Q: What does DFT (r2SCAN) give for Sc2TiGa9 in P4/mmm?
A: The DOS within ~0.4 eV of E_F is 0.375 states/eV per atom.

Task: estimate the DFT (r2SCAN) result for an Ag-for-Cu substitution in intermetallic La2CuIn7 in P4mm, tetragonal (1 in every 4 substituted).
Answer: DOS within ~0.4 eV of E_F 0.385 states/eV per atom

Task: estimate the r2SCAN+SOC result for a Ge-for-In substitution in intermetallic Pd3Cu3In2 in Pmmm, orthorhombic (1 in every 8 substituted).
Answer: DOS within ~0.4 eV of E_F 0.330 states/eV per atom

Task: estimate the DFT (PBEsol) result for a Bi-for-Pd substitution (9-fold site) in Pd3S (palladium sulfide) in Cmcm, orthorhombic (1 in every 24 substituted).
Answer: DOS within ~0.4 eV of E_F 0.531 states/eV per atom

Q: What does DFT (LDA) give for TiMo5Al2 in R-3m?
A: The DOS within ~0.4 eV of E_F is 1.122 states/eV per atom.

Task: estimate the DFT (PBEsol) result for BaMgSnAs2 (barium magnesium tin arsenide) in Cc, monoclinic.
Answer: DOS within ~0.4 eV of E_F 0.134 states/eV per atom

Q: What does optB88-vdW give for PdAl2 in Fm-3m (remark: doubtful)?
A: The DOS within ~0.4 eV of E_F is 0.339 states/eV per atom.

Task: estimate the DFT (PBEsol) result for a neutral vacancy on the W sublattice (next to 12 Co, 1 Mo and 3 W) in intermetallic NbW2MoCo8 in P3m1, trigonal (cell size N_atoms = 36).
Answer: DOS within ~0.4 eV of E_F 1.474 states/eV per atom, spin polarization near the Fermi level -1.26 %, total magnetic moment per cell 1.52 Bohr magnetons and largest on-site spin moment 0.139 Bohr magnetons